First-principles data

Q: What does PBE+D3(BJ) give for Ge₂SSe₃ (#156)?
A: The lattice constant a is 3.549 Å and the lattice constant c is 11.85 Å.

Task: estimate the DFT-PBE result for substitutional niobium on the zirconium site (next to 3 Ge and 4 Si) in Zr₂SiGe (#11) (25% Nb).
Answer: lattice constant a 5.297 Å, lattice constant b 3.823 Å, lattice constant c 7.008 Å, mean distance from the doped site to its 7 nearest neighbours 2.780 Å and change in volume per atom -3.138 %

As measured, CeS (Fm-3m) has a = 5.776 Å (B1) and a density of 5.9 g/cm³ (cubic, 293 K).
Q: What does DFT-PBE give for B1 CeS?
A: The lattice constant a is 5.687 Å, the density is 6.216 g/cm³, the mean distance to the nearest neighbour is 2.844 Å and the shortest distance between two atoms is 2.844 Å.

Q: What does DFT-PBE give for substitutional indium on the lead site in Pb₂HfTiO₆ (#99) (1 in 6)?
A: The lattice constant a is 5.663 Å, the lattice constant c is 4.379 Å, the mean distance from the doped site to its 8 nearest neighbours is 2.668 Å and the change in volume per atom is 0.060 %.